First-principles data

Formula & System & Functional & C$_Q$(⁶⁹Ga) [MHz] & Local spin population from Voronoi analysis [electrons] \\
\hline
GaN & In-Mn pair (In$_{\mathrm{Ga}}$–Mn$_{\mathrm{Ga}}$), charge -1, spin 5/2, about Cs symmetry, nucleus: Ga with 4 N at 1.90 to 1.96 Å, 3.18 Å from the atom with the most spin, mean of 2 alike & r2SCAN on HSE06 geometries & -12.6 & 0.011 \\